Simulation summary

Tb<sub>2</sub>O<sub>2</sub>ICl [P4mm]
functional: optB86b-vdW
remark: 4f moments left out
total magnetic moment per area of an isolated single layer: 0 μB per nm²

TbHCl<sub>2</sub> [P6<sub>3</sub>/mmc]
functional: rev-vdW-DF2
remark: 4f moments left out
total magnetic moment per area of an isolated single layer: 0 μB per nm²